Computed values

Within r2SCAN, the Cu₃Nb₂O₈(0 0 1) surface (#2) (top layer a half layer of Cu, then O, from the bulk band edges) is found to have an EA of 6.0 eV.